First-principles data

When MoSCl3 in C2/c, #15 is calculated with r²SCAN+D4, the density is 3.24 g/cm³ and the energy above competing phases is -9 meV/atom.
We ran DFT (PBE) on AgBaYTe3 in Cmcm, #63 and found that its density is 6.04 g/cm³, its energy above competing phases is -28 meV/atom and its cohesive energy is 3.92 eV/atom.
We ran r²SCAN+U on Cr2OsO6 in P42/mnm, #136 and found that its density is 7.07 g/cm³.
We ran r²SCAN+rVV10 on ordered Ba0.8Ca0.2S in R-3m, #166 and found that its density is 4.07 g/cm³, its energy above competing phases is 33 meV/atom and its cohesive energy is 5.07 eV/atom.
When OsVF6 in R-3 is calculated with r²SCAN+U, the density is 5.70 g/cm³ and the states at Fermi level is 0.07 per eV per atom.
We ran r²SCAN+U on Ba8Mn13Ge3O40 in P2/m, #10 and found that its density is 5.41 g/cm³ and its energy above competing phases is 48 meV/atom.
When CaThAs2S2 in Pm, #6 is calculated with DFT (PBE), the density is 5.87 g/cm³, the energy above competing phases is 23 meV/atom and the cohesive energy is 4.86 eV/atom.
We ran DFT (r2SCAN) on MgAl2Te4 in I-4 and found that its density is 4.24 g/cm³, its energy above competing phases is -12 meV/atom and its cohesive energy is 3.28 eV/atom.
When BaZn in Pm-3m, #221 is calculated with DFT (r2SCAN), the density is 4.96 g/cm³, the energy above competing phases is 27 meV/atom, the cohesive energy is 1.91 eV/atom and the states at Fermi level is 0.72 per eV per atom.
When Li2Ca(CO3)2 in R-3, #148 is calculated with r²SCAN+rVV10, the density is 2.53 g/cm³, the energy above competing phases is 40 meV/atom and the cohesive energy is 5.66 eV/atom.
We ran DFT (r2SCAN) on NaCaMn2O4 in C2/m, #12 and found that its density is 4.31 g/cm³, its energy above competing phases is 69 meV/atom, its cohesive energy is 4.87 eV/atom and its states at Fermi level is 0.03 per eV per atom.
When TaIrSi in Pnma, #62 (no spin) is calculated with DFT (PBE), the density is 14.88 g/cm³, the cohesive energy is 7.49 eV/atom and the states at Fermi level is 0.20 per eV per atom.
When NiCrF6 in R-3, #148 is calculated with DFT (r2SCAN), the density is 4.09 g/cm³, the energy above competing phases is -48 meV/atom and the cohesive energy is 4.25 eV/atom.
We ran DFT (r2SCAN) on Ni5Be4B in P4/mmm, #123 and found that its density is 6.65 g/cm³, its energy above competing phases is 50 meV/atom, its cohesive energy is 4.83 eV/atom and its states at Fermi level is 0.37 per eV per atom.
When Ba2NiNbO6 in Fm-3m, #225 is calculated with r²SCAN+U, the density is 6.63 g/cm³, the energy above competing phases is 66 meV/atom and the states at Fermi level is 0.15 per eV per atom.
When TlTaOCl4 in C2, #5 is calculated with r²SCAN+rVV10, the density is 5.45 g/cm³, the energy above competing phases is -10 meV/atom and the cohesive energy is 4.55 eV/atom.
When Li2MgAu in F-43m, #216 is calculated with DFT (r2SCAN), the density is 5.92 g/cm³, the energy above competing phases is 6 meV/atom, the cohesive energy is 2.51 eV/atom and the states at Fermi level is 0.35 per eV per atom.
When Sr2PtCrO6 in P21/c, #14 is calculated with DFT (r2SCAN), the density is 7.29 g/cm³, the energy above competing phases is 117 meV/atom and the cohesive energy is 5.14 eV/atom.
We ran DFT (PBE) on Tl3SbBr6 in P21/c, #14 and found that its density is 5.25 g/cm³, its energy above competing phases is -10 meV/atom and its cohesive energy is 2.49 eV/atom.
We ran DFT (PBE) on Li6NH3 in C2/c, #15 and found that its density is 0.92 g/cm³ and its cohesive energy is 2.51 eV/atom.
When InAs in P4/nmm, #129 is calculated with DFT (PBE), the density is 6.26 g/cm³, the energy above competing phases is 261 meV/atom, the cohesive energy is 2.62 eV/atom and the states at Fermi level is 0.26 per eV per atom. In the lab, InAs (F-43m) shows a density of 5.67 g/cm³ and a cohesive energy of 3.1 eV per atom (298 K).
We ran r²SCAN+rVV10 on Hg2PCl2 in C2/m, #12 and found that its density is 7.09 g/cm³, its energy above competing phases is -30 meV/atom and its cohesive energy is 2.16 eV/atom.
When RbTa2Se4 in P-6m2, #187 (no spin) is calculated with DFT (PBE), the density is 6.73 g/cm³, the cohesive energy is 4.92 eV/atom and the states at Fermi level is 0.37 per eV per atom.
We ran r²SCAN+rVV10 on RbMgAs in P-6m2, #187 and found that its density is 3.23 g/cm³, its energy above competing phases is 163 meV/atom and its cohesive energy is 2.58 eV/atom.